Computed values

silver chromium titanium selenide Ag$_2$Cr$_2$TiSe$_6$ (No. 162); PBEsol; mean atomic volume 20.0 Å^3/atom